First-principles data

Nb6GaSb in P-4m2, 2 + 2 superlattice
functional: PBE
calculated density: 8.652 g/cm3
average nearest-neighbour interatomic distance: 2.655 Å
unit-cell parameter a: 5.247 Å
c: 10.44 Å
mean nearest-neighbour (NN) distance of gallium for a coordination number of 12: 2.905 Å
mean nearest-neighbour (NN) distance of antimony for a coordination number of 12: 2.952 Å

Zn2TeSe in P3m1
functional: r2SCAN
calculated density: 5.465 g/cm3
average nearest-neighbour interatomic distance: 2.505 Å
unit-cell parameter a: 4.160 Å
c: 6.839 Å
mean nearest-neighbour (NN) distance of tellurium for a coordination number of 4: 2.611 Å

CdZnSeTe in R3m
functional: PBE
calculated density: 5.384 g/cm3
average nearest-neighbour interatomic distance: 2.583 Å
unit-cell parameter a: 4.379 Å
c: 21.41 Å
mean nearest-neighbour (NN) distance of zinc for a coordination number of 4: 2.629 Å

PdPtSi2 in P21/m, 1 + 1 superlattice
functional: PBEsol
calculated density: 10.08 g/cm3
average nearest-neighbour interatomic distance: 2.428 Å
unit-cell parameter a: 5.572 Å
b: 3.534 Å
c: 5.986 Å
lattice angle β of the conventional cell: 90.12 °

Sc2ZrAs2Se2 in Pmmm
functional: PBEsol
calculated density: 5.299 g/cm3
average nearest-neighbour interatomic distance: 2.669 Å
unit-cell parameter a: 5.335 Å
b: 5.353 Å
c: 5.365 Å
mean nearest-neighbour (NN) distance of selenium for a coordination number of 4: 2.676 Å

Sr2SeS in P4/nmm, superlattice period 2 + 2
functional: PBE
calculated density: 4.018 g/cm3
average nearest-neighbour interatomic distance: 3.037 Å
unit-cell parameter a: 4.376 Å
c: 12.36 Å
mean nearest-neighbour (NN) distance of selenium for a coordination number of 6: 3.114 Å
mean nearest-neighbour (NN) distance of sulfur for a coordination number of 6: 3.072 Å

AlGaN2 in P3m1, superlattice period 4 + 4
functional: PBEsol
calculated density: 4.738 g/cm3
average nearest-neighbour interatomic distance: 1.913 Å
unit-cell parameter a: 3.149 Å
c: 20.36 Å
mean nearest-neighbour (NN) distance of gallium for a coordination number of 4: 1.938 Å
mean nearest-neighbour (NN) distance of aluminum for a coordination number of 4: 1.906 Å

TaNbW4 in Cmme, superlattice period 2 + 2
functional: PBEsol
calculated density: 17.21 g/cm3
average nearest-neighbour interatomic distance: 2.727 Å
unit-cell parameter a: 3.183 Å
b: 4.521 Å
c: 27.07 Å
mean nearest-neighbour (NN) distance of tantalum for a coordination number of 8: 2.775 Å

InAlGaN2Sb in Cm, 2 + 2 superlattice
functional: PBEsol
calculated density: 5.980 g/cm3
average nearest-neighbour interatomic distance: 2.142 Å
unit-cell parameter a: 6.112 Å
b: 12.12 Å
c: 10.85 Å
lattice angle β of the conventional cell: 92.48 °

CdHgZn2Se2Te2 in Pmm2, superlattice period 1 + 1
functional: PBEsol
calculated density: 6.350 g/cm3
average nearest-neighbour interatomic distance: 2.564 Å
unit-cell parameter a: 4.266 Å
b: 8.619 Å
c: 6.095 Å
mean nearest-neighbour (NN) distance of cadmium for a coordination number of 4: 2.704 Å

Sc2TaNbO8 in Cmmm, 1 + 1 superlattice
functional: PBE
calculated density: 5.595 g/cm3
average nearest-neighbour interatomic distance: 2.009 Å
unit-cell parameter a: 6.714 Å
b: 6.930 Å
c: 6.274 Å
mean nearest-neighbour (NN) distance of niobium for a coordination number of 6: 2.010 Å

ZrTiCl2F2 in P-3m1, superlattice period 2 + 2
functional: LDA
calculated density: 3.434 g/cm3
average nearest-neighbour interatomic distance: 2.123 Å
unit-cell parameter a: 4.158 Å
c: 16.02 Å
mean nearest-neighbour (NN) distance of titanium for a coordination number of 2: 1.954 Å
mean nearest-neighbour (NN) distance of zirconium for a coordination number of 2: 2.050 Å

In2AlGaP4 in Pm, superlattice period 1 + 1
functional: PBE
calculated density: 3.966 g/cm3
average nearest-neighbour interatomic distance: 2.429 Å
unit-cell parameter a: 7.014 Å
b: 4.051 Å
c: 7.032 Å
lattice angle β of the conventional cell: 109.4 °

SnGeTe2 in R3m, 2 + 2 superlattice
functional: PBEsol
calculated density: 6.490 g/cm3
average nearest-neighbour interatomic distance: 2.959 Å
unit-cell parameter a: 4.296 Å
c: 42.89 Å
mean nearest-neighbour (NN) distance of germanium for a coordination number of 6: 2.989 Å
mean nearest-neighbour (NN) distance of tin for a coordination number of 6: 3.135 Å

Mg3In3Ge2 in Pm
functional: PBE
calculated density: 5.114 g/cm3
average nearest-neighbour interatomic distance: 2.880 Å
unit-cell parameter a: 6.158 Å
b: 4.209 Å
c: 7.272 Å
lattice angle β of the conventional cell: 104.2 °

TiGeO4 in I-4m2, superlattice period 1 + 1
functional: PBEsol
calculated density: 4.617 g/cm3
average nearest-neighbour interatomic distance: 1.902 Å
unit-cell parameter a: 3.701 Å
c: 9.688 Å
mean nearest-neighbour (NN) distance of germanium for a coordination number of 6: 1.898 Å
mean nearest-neighbour (NN) distance of titanium for a coordination number of 6: 1.950 Å